DFT results

| crystal | system | method | remark | ΔE‡ relative to the adsorbed reactants [eV] | transition state energy ETS referenced to the free reactants [eV] |
|---|---|---|---|---|---|
| H-terminated Si0.5Ge0.5(100)-(2×1) with one H per dimer atom | etch step (*Ge)Si(OH)3 + H2O(g) → *GeH + Si(OH)4(g) (H2O breaking the last Si-Ge back bond; once the site has reacted with 2 H2O), at the Si that starts bonded to O at 1.63, O at 1.64, O at 1.64 and Ge at 2.39 Å, whose 2.39 Å bond breaks, 1.22 nm² cell | RPBE//r²SCAN+rVV10 | r2SCAN+rVV10 missed its lab check on barriers; one random arrangement of the alloy | 1.15 | 0.99 |